Simulation summary

We ran r2SCAN+rVV10 on Cs2AgAuF6 in I4/mmm and found that its heat of formation is -2.0 eV/atom.
When PdICl in P21/c is calculated with r2SCAN+rVV10, the density ρ is 5.49 g/cm3, the E_compound − E_competing phases is 15 meV per atom and the atomization energy per atom is 2.88 eV/atom.
When KTiF3 in C2/m is calculated with r2SCAN+U, the heat of formation is -3.2 eV/atom.
We ran r²SCAN on ThPtAl in Pnma and found that its magnetic moment per atom is 0.0 μB/atom.
We ran r2SCAN+rVV10 on NbPSe in Immm and found that its density ρ is 6.44 g/cm3, its E_compound − E_competing phases is 40 meV per atom, its atomization energy per atom is 5.20 eV/atom and its N(E_F) is 0.36 per eV per atom.
When Pr2Fe3Co6Si9 in I4/mmm is calculated with r²SCAN, the shear modulus of elasticity is 112 GPa and the E is 277 GPa.
We ran r²SCAN on PbHg2F4 in P4/nmm and found that its density ρ is 9.27 g/cm3, its E_compound − E_competing phases is 38 meV per atom and its atomization energy per atom is 2.87 eV/atom.
We ran vdW-DF3-opt2 on γ-InSe in R3m and found that its heat of formation is -0.5 eV/atom. In the lab, InSe (R3m) shows a formation enthalpy of -118 kJ/mol, or -0.6115 eV/atom (rhombohedral, 298 K).
We ran r²SCAN on Ca3GeN3 in R-3 and found that its density ρ is 3.45 g/cm3, its E_compound − E_competing phases is -3 meV per atom and its atomization energy per atom is 4.49 eV/atom.
When hR24-WB3 in R-3m is calculated with r²SCAN, the magnetic moment per atom is 0.0 μB/atom.
We ran r2SCAN+U on K3CoO4 in C2/m and found that its average volume per atom is 17 Å³/atom.
We ran HSE on IrVO4 in P21212 and found that its calculated energy gap is 1.0 eV.
We ran vdW-DF-cx on NbHSe2 in R3m and found that its heat of formation is -0.8 eV/atom.
We ran r²SCAN on Ta2Ni9Zn in R-3m and found that its average volume per atom is 12 Å³/atom.
When KAlSi3O8 in Cm is calculated with r2SCAN0, the average volume per atom is 14 Å³/atom.
When Cs2GeRnF6 in I4/mmm is calculated with HSE, the calculated energy gap is 7.0 eV.